{"compound": "Fe₂Pd₃Pt₂Ni", "space_group": "Amm2, #38", "system": "at the lattice parameters of Fe₂Co₃Pt₂Ni", "method": "PBEsol", "electronic DOS in a window of about ±0.2 eV centered on the Fermi energy [states/eV per atom]": 1.203, "DOS spin polarization near EF [%]": -6.58, "largest on-site spin moment [μ_B]": 2.577}